DFT (r2SCAN) run on ScTiN2 (space group C2/m) finished: V/N = 10 Å³ per atom
r²SCAN+DMFT at 600 K with a fixed double counting run on HfTa7Fe10Sb8 (space group R3m), double counting: fixed, bands: r2scan, kelvin: 600 finished: relative change in ρ at one-tenth of the assumed scattering rate = 15 %, electronic thermal conductivity κ_e in the paramagnetic state at 600 K from DMFT = 0.3 W/mK
DFT (r2SCAN) run on Au5Sb2 (space group R-3m) finished: Fermi velocity (RMS average) = 10.22 10⁵ m/s, plasma frequency along the a axis = 7.31 eV, plasma frequency ω_p along b = 7.31 eV, ω_p,c = 6.10 eV
DFT (r2SCAN) run on Mg4RhPd (space group I422) finished: V/N = 19 Å³ per atom
Meep, on r²SCAN with the gap of HSE06 run on NiCrO4 (space group Cmcm) finished: wire-grid polarizer extinction ratio at 193 nm = 26.2 dB, 193 nm transmittance as a wire-grid polarizer = 28 %
r²SCAN+rVV10 run on Mg2PdO4 (space group Cmmm), (010) surface finished: surface energy σ = 1.5 J m-2
DFT (r2SCAN) run on TbGaF4(001) (space group Cm) finished: surface energy σ = 0.0 J m-2
r²SCAN+rVV10 run on Ta4GeC3 (space group P63/mmc), (0001) surface finished: work function φ = 5.2 eV